crystal & symmetry & case & functional & remark & result \\
\hline
one H2S molecule on free-standing monolayer h-BN with a triangular 16-atom hole (ten B and six N) whose 12 rim atoms are replaced by O & - & physisorbed on the upper side of the relaxed defect, whose two faces are inequivalent & r2SCAN+rVV10 & - & largest S-H bond length in the molecule 1.344 Å; maximum displacement of the membrane atoms 0.07 Å; net spin magnetic moment μ_s 0.00 μ_B \\
ordered Hf0.5Zr0.5O2 & Pc & complex of a missing oxygen atom and lanthanum incorporated on the hafnium sublattice, polar orthorhombic phase, Hf and Zr in alternate (001) planes, charge +2, spin 1/2, on the O site with 2 Hf and 1 Zr at a mean 2.11 Å, about C1 symmetry, nucleus: Hf with 7 O at 2.09 to 2.20 Å, 2.14 Å from the atom with the most spin & r2SCAN on HSE06 geometries & the defect's images may have set the spin's place; the isotropic part lacks core polarization & A_iso(¹⁷⁷Hf) -17.3 MHz; ¹⁷⁷Hf anisotropic hyperfine parameter b (A∥ = a + 2b) -0.56 MHz \\
α-cristobalite SiO2(101) with 4.9 single silanols per nm² & - & C atom (in C13H17O4Zr; bonded to 3 H and O) of the adsorbed product of the step O-Zr(MeCp)2(OMe)* + O3 → O-Zr(MeCp)(OMe)(MeCpO3)* (earlier: Zr(MeCp)2Me(OMe) binds at O-H and loses Me as CH4), coverage 0.61 per nm² & r2SCAN on r2SCAN+rVV10 geometries & the product may have lower forms & atoms-in-molecules (AIM) charge on C in the ground state 0.49 e; Bader charge on core-ionised C, counting the hole's positive charge -0.58 e; number of electrons gained by the adsorbate on core-hole formation from Bader analysis, which overestimates the charge transfer 0.09 \\
Cu impurity in a Σ5(001) twist boundary of FCC Ir & - & substitutional solute on the Ir site, 1.35 atoms nm⁻² & DFT-r2SCAN & - & min. Cu-Ir interatomic distance, d_min 2.76 Å; net atomic charge of the Cu solute from Bader analysis 0.40 e; dilation normal to the GB plane relative to the clean GB -0.01 Å \\
CHCCHCH(O)CC(a) → CHCCHCHO(a) + C2(a) on the rhodium (100) surface & - & - & harmonic transition-state theory on optB88-vdW//rev-vdW-DF2 & the same calculation in rev-vdW-DF2 missed its lab check on barriers; the saddle has no imaginary mode on a rigid slab & lg(k_fwd/s⁻¹) at 200 °C 4.9; lg(k_fwd/s⁻¹) at 300 °C 6.5; lg(k_fwd/s⁻¹) at 400 °C 7.6; log10 of the reverse rate constant in s⁻¹ at 300 °C, per site at unit coverages 5.5 \\
sinoite (Si2N2O) & - & chromium incorporated on the silicon sublattice, charge -2, spin 2, about C1 symmetry, nucleus: Si with 1 O at 1.65 Å and 3 N at 1.65 to 1.76 Å, 3.03 Å from the atom with the most spin & r2SCAN on HSE06 geometries & the isotropic part lacks core polarization & isotropic part of the ²⁹Si hyperfine tensor -6.24 MHz; axial spin-dipolar term b of the ²⁹Si A-tensor (A∥ = a_iso + 2b) -0.45 MHz \\
O dangling bond (backed by one Si) with Cl in place of the O near the interface of SiO2 on Si(110) & - & at a depth of 5.8 Å in amorphous SiO2 from interface 1 & DFT-HSE06 & one site in one model; not checked against measurements & passivation reaction energy (negative = exothermic) with Cl2 and O2 molecules as reservoirs, E_F at mid-gap of Si -0.38 eV \\
ZnO & - & complex of silicon incorporated on the zinc sublattice and nitrogen incorporated on the oxygen sublattice, charge +1, Cs symmetry, local vibrational mode: the 3rd highest of 10, mainly a stretch of O-Si & PBEsol at r2SCAN's lattice & its lab check passed, but had no case like this & harm. freq. 741 cm-1 \\
the reactant complex of the gas-phase oxidative addition Rh(EtCp) + CH3OH → RhH(CH3O)(EtCp) & - & triplet & ωB97X-D3(BJ) & - & entropy minus the summed entropies of the isolated reactants, all at 1 bar and 298 K -156.3 J/(mol K); Hirshfeld partial charge summed over the first reactant's atoms -0.16 e; net spin population on the first reactant fragment 1.95 \\
Ti5Si3 & P6_3/mcm & one Ar atom captured by the Si monovacancy, Ar coordinated by 8 Ti, vacancy formation energy included, Ar referenced to Ar gas and removed Si to elemental Si & DFT-r2SCAN & not checked against measurements & solution energy without ZPE correction 8.15 eV; solution energy E_sol including zero-point energy 8.18 eV \\
O vacancy close to the Ge(001)/GeO2 interface & - & 2.1 Å into the amorphous GeO2 from interface 1, total charge 0, reaction: Ge-Ge + HF → Ge-F + H-Ge & RPBE & one path at one site in one model; the reactants have a lower arrangement; not checked against measurements & E_TS − E_IS 1.90 eV; reaction energy ΔE_r (E_FS − E_IS) 0.41 eV \\
cubic Sc2O3 & Ia-3 & iridium incorporated on the scandium sublattice, Wyckoff 8a site, 6-fold coordinated by O, mean neighbour distance 2.12 Å & G0W0@r2SCAN + r2SCAN relaxation energies & spin-orbit coupling matters here, and is left out; less sure for a partly filled d or f shell; an unsure finite-size correction; the host's gap may be too narrow; not converged with the cell's size; not checked against measurements & (4−/3−) transition level above the valence band 5.09 eV \\